Calculations on GeSi₆Sn (space group R3m, no. 160) ((0001) plane strained biaxially by +3.6%) with SevenNet-0 (machine-learned potential) yield an E(ε) − E(0) of 23.25 meV per atom and a ⟨σ∥⟩ (tension positive) of 4.397 GPa.

With DFT-PBE, we obtain for C₂GeSi₃ (space group P3m1, no. 156) a length of lattice vector a of 3.254 Å, a unit-cell parameter c of 8.674 Å, a density of 3.776 g/cc and an avg. NN distance rNN of 1.980 Å.